Computed values

CePtGa (space group Pnma) / r2SCAN / bulk elastic modulus: 101 GPa
NaAuF4 (space group I4/mcm) / r2SCAN / bulk elastic modulus: 39 GPa
Sc2VAl3 (space group R-3m) / r2SCAN / bulk elastic modulus: 95 GPa
Ba3Au4Ge2 (space group C2/m) / r2SCAN / bulk elastic modulus: 54 GPa